Calculations on the reaction O-H* + SiH3Cl → O-SiH3* + HCl on amorphous HfO2 surface with an OH density of 6.7 nm⁻² (1.19 nm² of surface per supercell) with r²SCAN+rVV10 (remark: one patch of a glass that a learned potential made; other bonds change too) yield an interatomic distance across the newly formed Si–O bond in the relaxed product of 1.62 Å.
Calculations on the reaction SiHCl3 → SiHCl2* + Cl* (with one of the surface's OH pulled off it and onto the Si, so that the unit has no bond to the surface) on amorphous Al2O3 with 7.2 OH per nm² (1.11 nm² cell) with r²SCAN+rVV10 (remark: a product has no bond to the surface, and might desorb; one patch of a glass that a learned potential made; other bonds change too; the slab has a lower form) yield an interatomic distance across the newly formed Si–O bond in the relaxed product of 1.59 Å and an interatomic distance across the newly formed Cl–Al bond in the relaxed product of 2.67 Å.